First-principles data

[r2SCAN] Cu2Ga2TeSe3 in C2: polaron-renormalised hole mass = 0.43 m_0